r2SCAN+rVV10 predicts that the reaction benzotriazole → C6H5N3* (with its ring open) on bare Cu(111) surface (0.88 nm² cell) has a N-N distance at the transition state, for a bond that the reaction breaks of 2.13 Å and a lower limit of the transition-state imaginary frequency of 218 cm^-1.